Simulation summary

Formula & Symmetry & Functional & Result \\
\hline
Ba2HfO4 & I4/mmm & PBE0 & volume 17 Å³ per atom \\
orthorhombic CdHgS$_{2}$ & Pna2$_{1}$ & HSE & energy of formation -0.5 eV per atom \\